When the etch step (*N)3Si(NH2) + H2O(g) → (*N)2Si(NH2)(OH) + *NH (H2O breaking the Si-N back bond) on amorphous Si3N4 slab bearing 4.3 NH2 and 4.3 NH per square nanometer of surface (four-coordinate Si site, Si-N = 1.72/1.75/1.77/1.77 Å in the initial state, 1.77 Å bond dissociates, 1.16 nm² periodic cell) is calculated with rev-vdW-DF2//r2SCAN+rVV10 (remark: r2SCAN+rVV10 missed its lab check on barriers; a lower path may exist; its edge-sharing tetrahedra may be unusually reactive; one patch of a glass that a learned potential made; one site of one small amorphous model; the surface is metastable, as it has a lower form), the activation energy from the adsorbed state is 2.27 eV, the TS energy relative to isolated reactants is 1.60 eV and the backward activation energy E_a,b is 0.77 eV. We ran HSE06-D3(BJ)//r2SCAN+rVV10 on the reaction O-H* + Cu(acac)2 → O-Cu(acac)* + Hacac (first ligand exchange) on hydroxylated α-cristobalite SiO2(101) with 4.9 single silanols per nm² (periodic surface cell, 1.63 nm²) (remark: r2SCAN+rVV10 missed its lab check on barriers) and found that its activation energy from the adsorbed state is 0.37 eV, its E_TS relative to separated reactants is -1.12 eV, its ΔE‡_rev (adsorbed products) is 0.05 eV and its overall activation energy, largest rise from any state to a later one, with desorption included is 1.50 eV. When the reaction GeH3SiH3(g) → GeH2SiH3* + H* (dissociative adsorption) at two bonded surface atoms (bare Si and bare Si) on H-terminated Si(110) (except at the reaction site) (slab area 1.25 nm² per cell) is calculated with HSE06-D3(BJ)//r2SCAN+rVV10 (remark: r2SCAN+rVV10 missed its lab check on barriers), the activation energy from the adsorbed state is 0.36 eV, the TS energy relative to isolated reactants is -0.33 eV, the barrier ΔE‡ to the back reaction is 2.38 eV and the overall barrier E_b (biggest climb from any state to a downstream state in the energy diagram) is 0.36 eV. We ran r2SCAN+rVV10 on the reaction Ru(EtCp)2 → C14H17Ru* + H* (by C-H scission, with the H going to the surface's N; Ru(EtCp)2 = bis(ethylcyclopentadienyl)ruthenium) on clean TiN(100) (simulation cell cross-section 1.16 nm²) (remark: this method missed its lab check on barriers; crowded by its periodic images; its electronic state is in doubt) and found that its activation barrier from the adsorbed state is 0.98 eV.